Computed values

At the DFT (PBEsol) level, PbHgZnTe3 (space group I4mm) (at 2 GPa) shows a mean density of states in a window of roughly ±0.2 eV centred on EF of 0.454 states/eV per atom.